First-principles data

| compound | system | theory | remark | result |
|---|---|---|---|---|
| monoclinic Hf0.5Zr0.5O2, space group P21/c, with Ge substituted on 6.25% of the cation sublattice | clamped to the polar phase's (001) plane at +3% biaxial strain, in its own lowest orientation, one quasi-random Hf15Zr15Ge2O64 cell | GGA-PBEsol | not checked against measurements | mean static relative permittivity at constant strain 20.0; strain-clamped static permittivity along the film normal, with both the long axis and the twofold axis in the plane of the film 21.8; ε∞ (mean) 5.09; lowest principal static dielectric constant at constant strain 17.4; ε2^S (static, ε1^S ≤ ε2^S ≤ ε3^S, principal values) 20.7; largest eigenvalue of the static dielectric tensor at fixed strain 21.9 |
| tetragonal (P42/nmc) Hf0.5Zr0.5O2 with La on 6.25% of the cation sites and Ta on 6.25% of the cation sites | clamped to the polar phase's (001) plane at -2% biaxial strain, in its own lowest orientation, one quasi-random Hf14Zr14La2Ta2O64 cell | LDA | the same calculation in r2SCAN+rVV10 missed its lab check; functionals disagree widely | mean static relative permittivity at constant strain 44.6; mechanically clamped static dielectric constant in the film's thickness direction, with the fourfold axis in that direction 24.7; lowest principal static dielectric constant at constant strain 24.7; ε2^S (static, ε1^S ≤ ε2^S ≤ ε3^S, principal values) 45.2; largest eigenvalue of the static dielectric tensor at fixed strain 63.9 |
| Ruddlesden-Popper Ca3Zr2O7 | (001) film at -2% biaxial strain, space group Cmc21, the ideal Ruddlesden-Popper cell's axes a ≤ b, single domain at 0 K and fixed strain | LDA | not checked against measurements | average static permittivity ⟨εs⟩ 28.4; total (electronic + ionic) out-of-plane dielectric constant 32.8; total (electronic + ionic) dielectric constant along a 26.2; static dielectric constant along b 26.2; static relative permittivity along the c axis 32.8 |
| HfO2:Lu (12.5 cat%) in the monoclinic P21/c phase with compensating V_O on 3.12% of sites | stress-free, one quasi-random Hf28Lu4O62 cell | r²SCAN | - | mean static relative permittivity at constant strain 16.8; lowest principal static dielectric constant at constant strain 14.4; ε2^S (static, ε1^S ≤ ε2^S ≤ ε3^S, principal values) 17.3; largest eigenvalue of the static dielectric tensor at fixed strain 18.8 |
| polar orthorhombic (Pca21) ZrO2 with Sr on 3.12% of the cation sites and compensating vacancies on 1.56% of the O sites | (001) film at -2% biaxial strain, one quasi-random Zr31SrO63 cell | GGA-PBEsol | not checked against measurements | mean static relative permittivity at constant strain 24.8; out-of-plane static relative permittivity of the film, strain-clamped 27.7; ε∞ (mean) 5.46; low-frequency dielectric constant along [100], the long axis, at constant strain 21.3; εb at fixed strain (static) 25.4; εc at fixed strain (static, polar axis) 27.7 |
| Ba-doped tetragonal (P42/nmc) Hf0.5Zr0.5O2 with Ba on 3.12% of cation sites and compensating vacancies on 1.56% of O sites | clamped to the polar phase's (001) plane at +1% biaxial strain, in its own lowest orientation, one quasi-random Zr16Hf15BaO63 cell | r²SCAN+rVV10 | this method missed its lab check; the tetragonal cell is distorted, and is tetragonal only on average | mean static relative permittivity at constant strain 39.3; ε⊥ at constant strain (4-fold axis in-plane) 49.1; lowest principal static dielectric constant at constant strain 24.4; ε2^S (static, ε1^S ≤ ε2^S ≤ ε3^S, principal values) 38.0; largest eigenvalue of the static dielectric tensor at fixed strain 55.7 |
| perovskite-structured LaAlO3 | (110) film at +2% biaxial strain, space group C2/c, pseudocubic axes a ≤ b, single domain at 0 K and fixed strain | GGA-PBEsol | not checked against measurements | average static permittivity ⟨εs⟩ 29.6; total (electronic + ionic) out-of-plane dielectric constant 27.5; total (electronic + ionic) dielectric constant along a 28.1; static dielectric constant along b 28.1; static relative permittivity along the c axis 32.6 |
| tetragonal-phase HfO2 with space group P42/nmc | clamped to the polar phase's (011) plane at -1% biaxial strain, in its own lowest orientation | GGA-PBEsol | the same calculation in r2SCAN+rVV10 missed its lab check; the tetragonal cell is distorted, and is tetragonal only on average | mean static relative permittivity at constant strain 26.1; ε⊥ at constant strain (4-fold axis in-plane) 26.5; lowest principal static dielectric constant at constant strain 19.2; ε2^S (static, ε1^S ≤ ε2^S ≤ ε3^S, principal values) 26.5; largest eigenvalue of the static dielectric tensor at fixed strain 32.7 |
| layered perovskite Sr2TiO4 (Ruddlesden-Popper) with 2 K in place of Sr and 2 Ta in place of Ti for every 4 formula units | lowest arrangement found, stress-free, space group Cm, the ideal Ruddlesden-Popper cell's axes a ≤ b, single domain at 0 K and fixed strain | GGA-PBEsol | the same calculation in r2SCAN+rVV10 missed its lab check; a very soft mode makes the permittivity uncertain along one axis; functionals disagree on whether it's polar; the cell is polar, so this may be a frozen ferroelectric's response; its symmetry isn't settled | average static permittivity ⟨εs⟩ 209; total (electronic + ionic) dielectric constant along a 306; static dielectric constant along b 306; static relative permittivity along the c axis 14.5 |
| Mg-doped tetragonal (P42/nmc) Hf0.5Zr0.5O2 with Mg on 3.12% of cation sites and compensating vacancies on 1.56% of O sites | clamped to the polar phase's (001) plane at +1% biaxial strain, in its own lowest orientation, one quasi-random Zr16Hf15MgO63 cell | r²SCAN | the same calculation in r2SCAN+rVV10 missed its lab check; the tetragonal cell is distorted, and is tetragonal only on average | mean static relative permittivity at constant strain 40.8; ε⊥ at constant strain (4-fold axis in-plane) 51.7; lowest principal static dielectric constant at constant strain 19.5; ε2^S (static, ε1^S ≤ ε2^S ≤ ε3^S, principal values) 49.7; largest eigenvalue of the static dielectric tensor at fixed strain 53.2 |
| rutile TiO2 with 1 Ti replaced by Ge in a supercell of 8 formula units | (110) film at +2% biaxial strain, space group Cm, the ideal rutile cell's axes a ≤ b, single domain at 0 K and fixed strain | LDA | the same calculation in r2SCAN+rVV10 missed its lab check; functionals disagree on whether it's polar; for one orientation of the dopants; the soft mode is very sensitive to the pseudopotentials; the cell is polar, so this may be a frozen ferroelectric's response; undoped rutile TiO2 comes out much too soft | average static permittivity ⟨εs⟩ 315; total (electronic + ionic) out-of-plane dielectric constant 151; total (electronic + ionic) dielectric constant along a 232; static dielectric constant along b 232; static relative permittivity along the c axis 479 |
| monoclinic HfO2, space group P21/c, with Ti substituted on 6.25% of the cation sublattice | stress-free, one quasi-random Hf30Ti2O64 cell | LDA | - | mean static relative permittivity at constant strain 18.5; lowest principal static dielectric constant at constant strain 14.8; ε2^S (static, ε1^S ≤ ε2^S ≤ ε3^S, principal values) 19.3; largest eigenvalue of the static dielectric tensor at fixed strain 21.5 |
| polar orthorhombic (Pca21) HfO2 with La on 6.25% of the cation sites and Ta on 6.25% of the cation sites | (001) film at 0% biaxial strain, one quasi-random Hf28La2Ta2O64 cell | GGA-PBEsol | not checked against measurements | mean static relative permittivity at constant strain 24.3; out-of-plane static relative permittivity of the film, strain-clamped 24.3; ε∞ (mean) 5.20; low-frequency dielectric constant along [100], the long axis, at constant strain 21.5; εb at fixed strain (static) 27.2; εc at fixed strain (static, polar axis) 24.3 |
| ZrO2:Nd (Pca2₁, 6.25% cation-site substitution, 1.56% of O sites vacant for charge balance) | (001) film at +2% biaxial strain, one quasi-random Zr30Nd2O63 cell | r²SCAN | not checked against measurements | mean static relative permittivity at constant strain 29.6; out-of-plane static relative permittivity of the film, strain-clamped 32.2; ε∞ (mean) 4.95; low-frequency dielectric constant along [100], the long axis, at constant strain 23.0; εb at fixed strain (static) 33.6; εc at fixed strain (static, polar axis) 32.2 |
| In-doped tetragonal (P42/nmc) HfO2 with In on 12.5% of cation sites and compensating vacancies on 3.12% of O sites | stress-free, one quasi-random Hf28In4O62 cell | LDA | the same calculation in r2SCAN+rVV10 missed its lab check; the tetragonal cell is distorted, and is tetragonal only on average; the cell is held, and may deform if free | mean static relative permittivity at constant strain 29.3; lowest principal static dielectric constant at constant strain 22.2; ε2^S (static, ε1^S ≤ ε2^S ≤ ε3^S, principal values) 32.1; largest eigenvalue of the static dielectric tensor at fixed strain 33.5 |
| monoclinic ZrO2, space group P21/c, with Si substituted on 6.25% of the cation sublattice | clamped to the polar phase's (001) plane at -1% biaxial strain, in its own lowest orientation, one quasi-random Zr30Si2O64 cell | LDA | not checked against measurements; the monoclinic phase is strongly distorted | mean static relative permittivity at constant strain 18.6; clamped out-of-plane static dielectric constant with the long axis normal to the film and the 2-fold axis in-plane 17.0; ε∞ (mean) 5.16; lowest principal static dielectric constant at constant strain 16.7; ε2^S (static, ε1^S ≤ ε2^S ≤ ε3^S, principal values) 17.9; largest eigenvalue of the static dielectric tensor at fixed strain 21.2 |